Computed values

According to r2SCAN, Ba4SnS4F4 (space group I-42m) has a mass density of 4.42 g/cm^3, a decomposition energy (negative if stable) of 49 meV atom⁻¹ and a cohesion energy of 4.86 eV per atom.

At the r2SCAN+rVV10, averaged at 300 K level, MgGe3Te4 (space group R3m) shows a direction-averaged hole mass of 0.14 mₑ.